First-principles data

rev-vdW-DF2//r2SCAN+rVV10 run on initially unpassivated ruthenium (101̄0) surface with bromine adsorbed to an areal density of 17.4 atoms/nm², reaction Br(g) → Br(surface), 0.92 nm² slab cell (remark: r2SCAN+rVV10 missed its lab check; a lower structure may exist; a rebuilt layer, which a real surface needn't reach; its electronic state is in doubt; r2SCAN+rVV10's magnetism here may be an artefact) finished: average ΔE of reaction over the coverage range from zero to the present coverage = -2.40 eV
HSE06//r2SCAN+rVV10 run on Ge(111):H with one H on every top-layer Ge atom, plus 4.8 adsorbed H per nm², reaction H(g) → H(surface), 1.25 nm² slab cell (remark: r2SCAN+rVV10 missed its lab check on metals; a rebuilt layer, which a real surface needn't reach) finished: average ΔE of reaction over the coverage range from zero to the present coverage = -2.05 eV
r2SCAN+rVV10 run on initially clean In₀.₅Ga₀.₅As(110) after adsorption of 16.5 Cl atoms per nm², reaction HCl(g) → Cl(surface) + 1/2 H2(g), 1.46 nm² slab cell (remark: this method missed its lab check on metals; a rebuilt layer, which a real surface needn't reach; the alloy is an ordered stand-in) finished: average ΔE of reaction over the coverage range from zero to the present coverage = -0.63 eV
rev-vdW-DF2//r2SCAN+rVV10 run on rearranged form of bare C54-TiSi₂(001), after adsorbing 0.6 F per nm², reaction HF(g) → F(surface) + 1/2 H2(g), 1.57 nm² slab cell (remark: not checked against measurements; a rebuilt layer, which a real surface needn't reach) finished: average ΔE of reaction over the coverage range from zero to the present coverage = -1.70 eV